Calculations on the reaction Ru(EtCp)(dmpd)* → Ru(EtCp)* + dmpd* on Ru(0001) precovered with 5.0 O per nm² (1.59 nm² cell, dmpd: 2,4-dimethylpentadienyl) with harmonic transition-state theory on optB88-vdW//rev-vdW-DF2 (remark: the same calculation in rev-vdW-DF2 missed its lab check on clean surfaces' barriers; the barrier may be too high, as the path starts above the reactants' lowest state; the path may rise further; only an estimate, as no saddle converged; may be too fast, as any rise to the separated fragments isn't counted) yield a log10 of the forward rate coefficient in s⁻¹ at 200 °C of -9.7, a log10 of the forward rate coefficient in s⁻¹ at 300 °C of -5.9, a log10 of the forward rate coefficient in s⁻¹ at 400 °C of -3.3 and a log10 of the reactive sticking coefficient at 300 °C, neglecting site blocking by the layer of -8.5.
Calculations on PH_ads → H_ads + P_ads on the (111) surface of rhodium with harmonic transition-state theory on rev-vdW-DF2 (remark: this method missed its lab check on barriers; the saddle is mainly another motion than the bond's breaking) yield a log10 of the forward rate coefficient in s⁻¹ at 200 °C of 10.0, a log10 of the forward rate coefficient in s⁻¹ at 300 °C of 10.6, a log10 of the forward rate coefficient in s⁻¹ at 400 °C of 11.0 and a log10 of the reverse rate coefficient in s⁻¹ per surface site at 300 °C, for unit coverages of the reacting species of 5.2.
With harmonic transition-state theory on rev-vdW-DF2, we obtain for the reaction Mo(C6H6)(CO)2* → Mo(CO)2* + C6H6* on Mo(110) (remark: this method missed its lab check on barriers; a much lower path may exist; DFT didn't follow the whole path) a log10 of the forward rate coefficient in s⁻¹ at 200 °C of -9.7, a log10 of the forward rate coefficient in s⁻¹ at 300 °C of -5.7, a log10 of the forward rate coefficient in s⁻¹ at 400 °C of -2.9 and a log10 of the reverse rate coefficient in s⁻¹ per surface site at 300 °C, for unit coverages of the reacting species of -7.5.
Calculations on the reaction Pt(MeCp)(CH3)2* → Pt(MeCp)(CH3)* + CH3* on Si-terminated PtSi(011) (axes b < a < c) with harmonic transition-state theory on RPBE//rev-vdW-DF2 (remark: the barrier may be far too high, as the path may not begin at the reactant's lowest pose) yield a log10 of the forward rate coefficient in s⁻¹ at 200 °C of 7.7, a log10 of the forward rate coefficient in s⁻¹ at 300 °C of 8.7, a log10 of the forward rate coefficient in s⁻¹ at 400 °C of 9.4 and a log10 of the reverse rate coefficient in s⁻¹ per surface site at 300 °C, for unit coverages of the reacting species of -4.7.
Calculations on CH2CHOH* dissociation to CH2COH* + H* at the (111) surface of iridium with harmonic transition-state theory on r2SCAN+rVV10//rev-vdW-DF2 (remark: the same calculation in rev-vdW-DF2 missed its lab check on barriers) yield a log10 of the forward rate coefficient in s⁻¹ at 200 °C of 8.9, a log10 of the forward rate coefficient in s⁻¹ at 300 °C of 9.6, a log10 of the forward rate coefficient in s⁻¹ at 400 °C of 10.1, a log10 of the reverse rate coefficient in s⁻¹ per surface site at 300 °C, for unit coverages of the reacting species of 4.3 and a reactive sticking coefficient at 300 °C (log10) of 0.0.
With harmonic transition-state theory on r2SCAN+rVV10//rev-vdW-DF2, we obtain for SiH3I* dissociation to SiH3* + I* at the (111) surface of copper (remark: the same calculation in rev-vdW-DF2 missed its lab check on barriers) a log10 of the forward rate coefficient in s⁻¹ at 200 °C of 12.1, a log10 of the forward rate coefficient in s⁻¹ at 300 °C of 12.2, a log10 of the forward rate coefficient in s⁻¹ at 400 °C of 12.2, a log10 of the reverse rate coefficient in s⁻¹ per surface site at 300 °C, for unit coverages of the reacting species of 2.6 and a reactive sticking coefficient at 300 °C (log10) of 0.0.
With harmonic transition-state theory on r2SCAN+rVV10//rev-vdW-DF2, we obtain for the reaction Si2H6* → 2 SiH3* on Si-terminated NiSi2(111) precovered with 3.3 acac per nm² (1.54 nm² cell, acac: acetylacetonate) (remark: the same calculation in rev-vdW-DF2 missed its lab check on clean surfaces' barriers) a log10 of the forward rate coefficient in s⁻¹ at 200 °C of -4.0, a log10 of the forward rate coefficient in s⁻¹ at 300 °C of -1.5, a log10 of the forward rate coefficient in s⁻¹ at 400 °C of 0.2, a log10 of the reverse rate coefficient in s⁻¹ per surface site at 300 °C, for unit coverages of the reacting species of -6.6 and a log10 of the reactive sticking coefficient at 300 °C, neglecting site blocking by the layer of -14.1.
Calculations on the reaction Ru(CH2C(CH)CH2)* → Ru* + CH2C(CH)CH2* on Ru/Si-terminated CsCl-type RuSi(110) with harmonic transition-state theory on r2SCAN+rVV10//rev-vdW-DF2 (remark: the same calculation in rev-vdW-DF2 missed its lab check on barriers) yield a log10 of the forward rate coefficient in s⁻¹ at 200 °C of -1.7, a log10 of the forward rate coefficient in s⁻¹ at 300 °C of 0.8, a log10 of the forward rate coefficient in s⁻¹ at 400 °C of 2.6 and a log10 of the reverse rate coefficient in s⁻¹ per surface site at 300 °C, for unit coverages of the reacting species of 9.9.
Calculations on the reaction Ti(CH3CH(CH3)O)4* → Ti(CH3CH(CH3)O)3(CH3C(CH3)O)* + H* on Al-terminated Al3Ti(110) with harmonic transition-state theory on rev-vdW-DF2 (remark: this method missed its lab check on barriers) yield a log10 of the forward rate coefficient in s⁻¹ at 200 °C of -2.7, a log10 of the forward rate coefficient in s⁻¹ at 300 °C of 0.1, a log10 of the forward rate coefficient in s⁻¹ at 400 °C of 2.1 and a reactive sticking coefficient at 300 °C (log10) of 0.0.
With harmonic transition-state theory on RPBE//rev-vdW-DF2, we obtain for the reaction CH2CH* → CH2* + CH* on N/Ti-terminated TiN(100) a log10 of the forward rate coefficient in s⁻¹ at 200 °C of -13.9, a log10 of the forward rate coefficient in s⁻¹ at 300 °C of -9.3, a log10 of the forward rate coefficient in s⁻¹ at 400 °C of -6.1 and a log10 of the reverse rate coefficient in s⁻¹ per surface site at 300 °C, for unit coverages of the reacting species of 10.4.
Calculations on the reaction NbCp2* → Nb(cyclo[CCHCHCHCH])(Cp)* + H* on Si-terminated NbSi2(10-12) with harmonic transition-state theory on rev-vdW-DF2 (remark: this method missed its lab check on barriers) yield a log10 of the forward rate coefficient in s⁻¹ at 200 °C of 11.6, a log10 of the forward rate coefficient in s⁻¹ at 300 °C of 11.9, a log10 of the forward rate coefficient in s⁻¹ at 400 °C of 12.2 and a log10 of the reverse rate coefficient in s⁻¹ per surface site at 300 °C, for unit coverages of the reacting species of 4.2.
Calculations on the reaction cyclo[CH(SiH2)CHCHCHCH]* → cyclo[CH(SiH)CHCHCHCH]* + H* on Ni/Si-terminated NiSi(010) (axes b < a < c) with harmonic transition-state theory on RPBE//rev-vdW-DF2 yield a log10 of the forward rate coefficient in s⁻¹ at 200 °C of 11.8, a log10 of the forward rate coefficient in s⁻¹ at 300 °C of 12.1, a log10 of the forward rate coefficient in s⁻¹ at 400 °C of 12.2 and a log10 of the reverse rate coefficient in s⁻¹ per surface site at 300 °C, for unit coverages of the reacting species of 9.1.
Calculations on the bond-breaking step that turns adsorbed BBB into adsorbed B2 plus boron adatom on Al/Sc-terminated Al3Sc(111) with harmonic transition-state theory on r2SCAN+rVV10//rev-vdW-DF2 (remark: the same calculation in rev-vdW-DF2 missed its lab check on barriers; the surface itself rearranges) yield a log10 of the forward rate coefficient in s⁻¹ at 200 °C of 2.6, a log10 of the forward rate coefficient in s⁻¹ at 300 °C of 4.5 and a log10 of the forward rate coefficient in s⁻¹ at 400 °C of 5.8.
With harmonic transition-state theory on optB88-vdW//rev-vdW-DF2, we obtain for the reaction Al(N(CH3)2)2* → Al(N(CH3)2)* + N(CH3)2* on Al/Rh-terminated RhAl(110) (remark: the same calculation in rev-vdW-DF2 missed its lab check on barriers) a log10 of the forward rate coefficient in s⁻¹ at 200 °C of 5.6, a log10 of the forward rate coefficient in s⁻¹ at 300 °C of 7.0, a log10 of the forward rate coefficient in s⁻¹ at 400 °C of 8.1 and a log10 of the reverse rate coefficient in s⁻¹ per surface site at 300 °C, for unit coverages of the reacting species of 10.1.
Calculations on SiHN(C(CH3)(NCH3))(CH3)(a) fragmentation to SiN(C(CH3)(NCH3))(CH3)(a) + H(a) on (111)-oriented CoSi2 with a terminating layer of Si with harmonic transition-state theory on r2SCAN+rVV10//rev-vdW-DF2 (remark: the same calculation in rev-vdW-DF2 missed its lab check on barriers) yield a log10 of the forward rate coefficient in s⁻¹ at 200 °C of 1.5, a log10 of the forward rate coefficient in s⁻¹ at 300 °C of 3.6, a log10 of the forward rate coefficient in s⁻¹ at 400 °C of 5.1 and a log10 of the reverse rate coefficient in s⁻¹ per surface site at 300 °C, for unit coverages of the reacting species of -1.9.
With harmonic transition-state theory on rev-vdW-DF2, we obtain for the reaction Cu(dmap)2* → Cu(CH3N(CH3)CH2CH(CH2)O)(dmap)* + H* on Al-terminated θ-CuAl2(001) precovered with 5.5 CH3 per nm² (1.83 nm² cell, dmap: 1-dimethylamino-2-propoxide) (remark: this method missed its lab check on clean surfaces' barriers; the surface itself rearranges; the layer rearranges into a higher form than its reference, and a lower one may exist; may be too fast, as any rise to the separated fragments isn't counted) a log10 of the forward rate coefficient in s⁻¹ at 200 °C of -3.0, a log10 of the forward rate coefficient in s⁻¹ at 300 °C of -0.2, a log10 of the forward rate coefficient in s⁻¹ at 400 °C of 1.7 and a log10 of the reactive sticking coefficient at 300 °C, neglecting site blocking by the layer of 0.0.
Calculations on bond cleavage in MoO2(NH2)Br2* yielding MoO2(NH)Br2* and H* on the Mo/N-terminated (001) facet of β-phase Mo2N with harmonic transition-state theory on RPBE//rev-vdW-DF2 yield a log10 of the forward rate coefficient in s⁻¹ at 200 °C of -2.5, a log10 of the forward rate coefficient in s⁻¹ at 300 °C of 0.3, a log10 of the forward rate coefficient in s⁻¹ at 400 °C of 2.2 and a log10 of the reverse rate coefficient in s⁻¹ per surface site at 300 °C, for unit coverages of the reacting species of 2.7.
Calculations on the reaction O2* → 2 O* on W(110) with harmonic transition-state theory on r2SCAN+rVV10//rev-vdW-DF2 (remark: the same calculation in rev-vdW-DF2 missed its lab check on barriers; it probably has a faster way to split; the saddle is mainly another motion than the bond's breaking) yield a log10 of the forward rate coefficient in s⁻¹ at 200 °C of 11.6, a log10 of the forward rate coefficient in s⁻¹ at 300 °C of 11.8, a log10 of the forward rate coefficient in s⁻¹ at 400 °C of 11.9, a log10 of the reverse rate coefficient in s⁻¹ per surface site at 300 °C, for unit coverages of the reacting species of -53.5 and a reactive sticking coefficient at 300 °C (log10) of 0.0.
With harmonic transition-state theory on optB88-vdW//rev-vdW-DF2, we obtain for the reaction Ti(CH3NCH2)(N(CH3)2)* → Ti(N(CH3)2)* + CH3NCH2* on Al-terminated γ-TiAl(110) (remark: the same calculation in rev-vdW-DF2 missed its lab check on barriers) a log10 of the forward rate coefficient in s⁻¹ at 200 °C of -4.9, a log10 of the forward rate coefficient in s⁻¹ at 300 °C of -1.8, a log10 of the forward rate coefficient in s⁻¹ at 400 °C of 0.4 and a log10 of the reverse rate coefficient in s⁻¹ per surface site at 300 °C, for unit coverages of the reacting species of 8.5.
Calculations on SiHBr2(a) → SiBr2(a) + H(a) on the Si-terminated (10-12) face of TaSi2 with harmonic transition-state theory on optB88-vdW//rev-vdW-DF2 (remark: the same calculation in rev-vdW-DF2 missed its lab check on barriers) yield a log10 of the forward rate coefficient in s⁻¹ at 200 °C of 11.7, a log10 of the forward rate coefficient in s⁻¹ at 300 °C of 11.9, a log10 of the forward rate coefficient in s⁻¹ at 400 °C of 12.2 and a log10 of the reverse rate coefficient in s⁻¹ per surface site at 300 °C, for unit coverages of the reacting species of 10.6.
Calculations on scission of SiF3CH3* into SiF2CH3* and F* on the (100) face of the δ phase of Ni2Si terminated by Ni (axes b < a < c) with harmonic transition-state theory on r2SCAN+rVV10//rev-vdW-DF2 (remark: the same calculation in rev-vdW-DF2 missed its lab check on barriers; the saddle is mainly another motion than the bond's breaking) yield a log10 of the forward rate coefficient in s⁻¹ at 200 °C of 0.1, a log10 of the forward rate coefficient in s⁻¹ at 300 °C of 2.2, a log10 of the forward rate coefficient in s⁻¹ at 400 °C of 3.7, a log10 of the reverse rate coefficient in s⁻¹ per surface site at 300 °C, for unit coverages of the reacting species of 3.5 and a reactive sticking coefficient at 300 °C (log10) of -8.6.
Calculations on the reaction Al(N(CH3)2)(acac)* → Al(acac)* + N(CH3)2* on Al-terminated RuAl(100) (acac: acetylacetonate) with harmonic transition-state theory on optB88-vdW//rev-vdW-DF2 (remark: the same calculation in rev-vdW-DF2 missed its lab check on barriers) yield a log10 of the forward rate coefficient in s⁻¹ at 200 °C of 1.8, a log10 of the forward rate coefficient in s⁻¹ at 300 °C of 3.9, a log10 of the forward rate coefficient in s⁻¹ at 400 °C of 5.4 and a log10 of the reverse rate coefficient in s⁻¹ per surface site at 300 °C, for unit coverages of the reacting species of 10.3.
With harmonic transition-state theory on rev-vdW-DF2, we obtain for IrCl(CO)3* + SiI3* → Ir(CO)3* + SiClI3* on the Si-terminated IrSi(011) surface (b < a < c) (remark: this method missed its lab check on barriers; further bonds break past the saddle) a log10 of the forward rate constant in s⁻¹ at 200 °C, per site at unit coverages of 0.8, a log10 of the forward rate constant in s⁻¹ at 300 °C, per site at unit coverages of 2.9, a log10 of the forward rate constant in s⁻¹ at 400 °C, per site at unit coverages of 4.3 and a log10 of the reverse rate coefficient in s⁻¹ per surface site at 300 °C, for unit coverages of the reacting species of 12.2.
With harmonic transition-state theory on rev-vdW-DF2, we obtain for the reaction iPr-dad* → 2 CH3CH(CH3)NCH* on Al/Ni-terminated NiAl(110) (iPr-dad: 1,4-diisopropyl-1,4-diazabutadiene) (remark: this method missed its lab check on barriers) a log10 of the forward rate coefficient in s⁻¹ at 200 °C of 4.7, a log10 of the forward rate coefficient in s⁻¹ at 300 °C of 6.1, a log10 of the forward rate coefficient in s⁻¹ at 400 °C of 7.1, a log10 of the reverse rate coefficient in s⁻¹ per surface site at 300 °C, for unit coverages of the reacting species of 5.7 and a reactive sticking coefficient at 300 °C (log10) of 0.0.